First-principles data

When Zr3Ti [P63/mmc] is calculated with r2SCAN, the interband ε2 (3 eV) is 15 and the interband ε2 (5 eV) is 8.1. We ran r2SCAN on Ba4SrBi3O12 [Im-3m] and found that its interband ε2 (0.5 eV) is 0.80, its interband ε2 (0.75 eV) is 0.62, its interband ε2 (1 eV) is 0.30, its interband ε2 (1.25 eV) is 0.15, its interband ε2 (1.5 eV) is 0.09 and its interband ε2 (2 eV) is 0.26. When Mn2EuO3 [P-3m1] is calculated with r²SCAN+U, the interband ε2 (3 eV) is 1.6 and the interband ε2 (5 eV) is 2.3. When Au5Rh2La5 [C2/m] is calculated with r2SCAN, the interband ε2 (0.5 eV) is 78, the interband ε2 (0.75 eV) is 48, the interband ε2 (1 eV) is 32, the interband ε2 (1.25 eV) is 23, the interband ε2 (1.5 eV) is 18 and the interband ε2 (2 eV) is 16. When PdIrNb2 [P4/mmm] is calculated with r2SCAN, the interband ε2 (0.5 eV) is 46, the interband ε2 (0.75 eV) is 30, the interband ε2 (1 eV) is 26, the interband ε2 (1.25 eV) is 27, the interband ε2 (1.5 eV) is 33 and the interband ε2 (2 eV) is 36. When ZnIrZr4 [I422] is calculated with r2SCAN, the interband ε2 (0.5 eV) is 163, the interband ε2 (0.75 eV) is 81, the interband ε2 (1 eV) is 53, the interband ε2 (1.25 eV) is 36, the interband ε2 (1.5 eV) is 27 and the interband ε2 (2 eV) is 19. When Pd3ScCa2 [P4/mmm] is calculated with r2SCAN, the interband ε2 (0.5 eV) is 44, the interband ε2 (0.75 eV) is 51, the interband ε2 (1 eV) is 36, the interband ε2 (1.25 eV) is 26, the interband ε2 (1.5 eV) is 14 and the interband ε2 (2 eV) is 6.8. We ran r2SCAN on SnGa3Pd4Sr2 [P-4m2] and found that its interband ε2 (3 eV) is 5.3 and its interband ε2 (5 eV) is 5.7.